Computed values

crystal & symmetry & case & method & result \\
\hline
Bi2InSbTe6 & Imm2 & - & DFT (PBEsol) & electronic density of states near the Fermi level (within about 0.2 eV) 0.554 states/eV per atom \\
LaSc3Al8 & Cm & substitutional titanium impurity at the scandium site (next to 12 Al, 3 La and 1 Sc), 1 out of 9 & r²SCAN+SOC & electronic density of states near the Fermi level (within about 0.4 eV) 0.538 states/eV per atom \\
AgBS2 & P21 & (100) surface, 13.0 Å film & hybrid DFT (HSE06) & calculated VBM–CBM gap 2.40 eV \\
Zr2TaSnSe8 & - & sheet & MS-B86bl & vacuum work function 5.30 eV \\
δ-Al3Ni2 & P-3m1 & substitutional zirconium impurity at the aluminum site (6-fold site), 1 out of 18 & hybrid DFT (HSE06) & substitution energy E_sub 1.46 eV \\
D019 Fe3Ga & P63/mmc & (10-10)-oriented surface, film 4.4 angstroms in thickness & PBEsol+SOC & net magnetic moment μ 1.69 μB/atom \\
Zr5Ge3 & Fmmm & Si substituting for Ge (9-fold site), 1 in 12 & r²SCAN+SOC & electronic density of states near the Fermi level (within about 0.4 eV) 0.862 states/eV per atom \\
Tl3NbS4 & I-43m & substitutional mercury impurity at the thallium site, 8.33% Hg-doped & DFT (PBEsol) & total spin moment ms of the cell 1 μB; maximum local spin moment 0.281 μB \\